Calculated properties

[r2SCAN meta-GGA] Mn substituting for Co at the coincidence interface of Si-terminated CoSi₂(111) with Ru(0001), most stable site, one solute atom per 0.86 nm², matched at 7:13 surface cells, rotated by 5.2°, Ru strained by 2% and 2% (remark: an idealized interface, with no sites tried inside the Ru): distance between the manganese solute and its closest silicon neighbor = 2.52 Å, distance between the manganese solute and its closest ruthenium neighbor = 2.74 Å, atoms-in-molecules (AIM) charge of the Mn solute atom = 0.44 e, Hirshfeld magnetic moment of the Mn solute = 2.86 μ_B, volume of the Voronoi polyhedron around the Mn solute = 14.1 Å^3